Compound; Space group; Case; Method; Remark; Result
Ga4HfSb4Ti3; I4mm; -; r2SCAN meta-GGA; -; "theoretical density 7.610 g/cc; mean NN distance 2.761 Å; a-axis lattice constant 5.356 Å; lattice constant c 16.55 Å; average distance between Ti and its 9 nearest neighbours 2.860 Å; average distance between Hf and its 9 nearest neighbours 2.910 Å"
BRu3Ti; Pm-3m; -; DFT (PBEsol); -; K_0 264 GPa
BiHMgRa; P3m1; -; r2SCAN meta-GGA; without LO-TO splitting; top zone-centre optical mode 1066 cm^-1
MgIn2GeN4; I-4; -; PET-MAD-S 1.6 (machine-learned potential); -; K_0 145 GPa
Ga7Zr; Fm-3m; -; HSEsol; -; calculated E_gap 0.00 eV
Zr4Cu3In; P4/mmm; -; DFT (PBEsol); -; volume 17.7 Å³/atom
GaMn2Y2; Cmmm; -; DFT (PBEsol); without LO-TO splitting; top zone-centre optical mode 337 cm^-1
RhSc3Zn2; P4/mmm; -; r2SCAN meta-GGA; -; "a-axis lattice constant 3.279 Å; lattice constant c 9.949 Å; theoretical density 5.722 g/cc; mean NN distance 2.831 Å; average distance between Sc and its 8 nearest neighbours 2.851 Å"
CsLi2N; P1; -; DFT-LDA; -; m_e* 0.22 m_0
MgO6PbTi2; Pmm2; -; DFT-LDA; doubtful: it includes the strain energy of another functional's geometry; ΔH_f -2.89 eV/atom
Ir2Nb3V3; R32; -; HSE06 hybrid DFT; -; density of electronic states g(E) within roughly 0.2 eV on either side of the Fermi level 0.375 states/eV per atom
AuH5Rb2; I4mm; (001)-plane biaxial strain: +1.2%; PET-MAD-S 1.6+D3(BJ) (machine-learned potential); -; lowest optical-branch frequency at the BZ center (negative for an imaginary mode) 74.22 cm^-1